First-principles data

When hexagonal MgTe(10$\bar{1}$0) grown on hexagonal MoSe$_2$(0001), coincidence cell 2 is calculated with r2SCAN+rVV10, the interface separation energy is 0.205 J/m^2, the shortest nearest-neighbor distance across the interface is 3.29 angstrom and the potential step due to the interface dipole is 0.412 eV.
We ran r2SCAN+rVV10 on cubic TiN(100) grown on hexagonal InN(11$\bar{2}$0) (remark: this method failed a lab check: work of separation) and found that its interface separation energy is 2.12 J/m^2.